| formula | space group | method | remark | mixing enthalpy with respect to F4̄3m MgTe and F4̄3m MgSe [meV atom⁻¹] |
|---|---|---|---|---|
| Mg4Te3Se | P-43m | DFT (LDA) | - | 12.11 |
| Mg4TeSe3 | P-43m | hybrid DFT (HSE06) | doubtful: it includes the strain energy of another functional's geometry | 17.78 |
| Mg2TeSe | P-4m2 | OFR2 | - | 19.30 |